DFT results

crystal  system  functional  remark  activation energy for permeation, from the gas phase to the top of the easiest path through the glass (median of 5 cells) [eV]  activation energy for permeation with ZPE correction (peak of the most favourable route through the glass, measured from the free gas, median across 5 cells) [eV]
vitreous Al₂SiO₅  one Ne atom  r2SCAN+rVV10  not checked against measurements; a learned potential made the glass  1.61  1.65